Calculated properties

[harmonic transition-state theory on RPBE//rev-vdW-DF2] the reaction CH2CHCH2* → CH2CCH2* + H* on Si-terminated MnP-type RhSi(011) (axes b < a < c): lg(k_fwd/s⁻¹) at 200 °C = -1.3, lg(k_fwd/s⁻¹) at 300 °C = 1.1, lg(k_fwd/s⁻¹) at 400 °C = 2.8, log10 k_b (s⁻¹ per site, unit coverages) at 300 °C = 6.5
[rev-vdW-DF2] SiCl2F2 adsorbed on Si-terminated C54-TiSi2(111) (remark: this method missed its lab check on binding energies): harmonic-oscillator adsorption free energy at 10 Pa, 200 °C = 0.89 eV, harmonic-oscillator adsorption free energy at 10 Pa, 300 °C = 1.12 eV, harmonic-oscillator adsorption free energy at 10 Pa, 400 °C = 1.36 eV
[rev-vdW-DF2] the reaction COOH* → CO* + OH* on Ni-terminated δ-Ni2Si(100) (axes b < a < c) (remark: not checked against measurements): reaction energy with each species adsorbed separately = -0.98 eV
[PBEsol ΔSCF on r²SCAN+rVV10 geometries] Ru(0001)-(2×2) with 0.25 ML of O in hcp sites, Si atom (in C6H18N3Si; bonded to 3 N, and to O of the surface) of reacted SiH(NMe2)3 (split into C6H18N3Si (on O) and H (on Ru)), coverage 0.99 × 10¹⁴ cm⁻² (remark: its lab check passed, but had no case like this; other products may be lower): Si 2p3/2 binding energy (referenced to the Fermi level, calibrated to one measured line) = 101.59 eV
[B2GP-PLYP-D3(BJ)//ωB97X-D3(BJ)] the gas-phase dissociative electron attachment e⁻ + AlMe(SiMe3) → Al(SiMe3)⁻ + CH3 (remark: not checked against measurements): thermodynamic energy threshold E_thr at 0 K = 1.65 eV
[r²SCAN+rVV10] hydroxylated β-Ga2O3(010) (initially 5.8 terminal and 5.8 bridging OH/nm²) with 8.7 OH/nm² replaced by F, 1.37 nm² surface cell (remark: a rebuilt layer, which a real surface needn't reach): mean QTAIM (Bader) atomic charge in the starting surface, surface Ga subsequently bonded to 2 added F = 1.98 e, Q_Bader (mean, after modification) of surface Ga bonded to 2 added F = 2.07 e, mean Ga–O back-bond length before modification, for back bonds that stay intact, surface Ga bonded to 2 of the added F = 1.943 angstrom, avg. Ga-O back bond length, modified surface, intact bonds, surface Ga with 2 added F = 1.938 angstrom
[ωB97M-V/SMD//B3LYP-D4 with 12 explicit outer waters] [Al(C5H8NO4)(OH)(H2O)4]+ (solvent: water), octahedral, singlet, ligand bound by 1 carboxyl O, protonated at amine N; ligand, in any protonation state: L-glutamate: intrinsic atomic orbital charge summed over the explicit outer waters = 0.15 e
[HISS] near-interface O vacancy with added NH, for a-HfO2 on a-In2O3, z = 6.5 Å into amorphous In2O3, with z = 0 at interface 1 (remark: one site in one model; a lower structure may be missing; the passivant doesn't stay bonded at the defect; not checked against measurements): NH binding energy (positive = bound) vs. the free radical, charge state +2 before and after = 2.56 eV, binding energy with respect to a gas-phase NH radical (positive when bound) for E_F at the valence band edge of amorphous In2O3 = 2.56 eV, energy required to remove the bound NH as a free radical with the electron chemical potential at mid-gap of amorphous In2O3 = 2.56 eV
[r²SCAN] monoclinic (P21/c) ZrO2 with La on 12.5% of the cation sites and compensating vacancies on 3.12% of the O sites, with the dopants filling adjacent cation planes in turn, normal to the polar phase's c axis, stress-free, Zr28La4O62 cell (remark: not checked against measurements): mean high-frequency relative permittivity = 4.77
[PBEsol ΔSCF on r²SCAN geometries] α-quartz SiO2, S substituting for O adjacent to Mg substituting for Si, charge -2, atom: S with 1 Si at 2.00 Å and 1 Mg at 2.37 Å, part of the defect (remark: such values missed their lab check, which had only other elements): S 2p binding energy minus that of sulfur substituting for oxygen in charge state 0 = -3.18 eV
[HSE06 ΔSCF on r²SCAN geometries] amorphous indium-gallium oxide (1:1 In:Ga), O atom (neighbours Ga at 1.90 Å (which has 4 O), Ga at 1.92 Å (5 O), In at 2.07 Å (5 O)), pristine, quenched model 1 (remark: not checked against measurements; a learned potential made the glass): O 1s BE shift vs. mean O BE of the defect-free film = -0.01 eV
[rev-vdW-DF2//r²SCAN+rVV10] MeSO3H adsorbed on amorphous HfO2 with 6.7 OH per nm², coverage 0.84 per nm², intact (remark: not checked against measurements; one small patch, and a learned potential made the glass; at best metastable, as a reacted form is lower in r2SCAN+rVV10): adsorption energy (negative if bound) = -1.06 eV